Simulation summary

## rhombohedral SrMgAu2 (space group #166)
DFT (r2SCAN) results
incompressibility: 51 GPa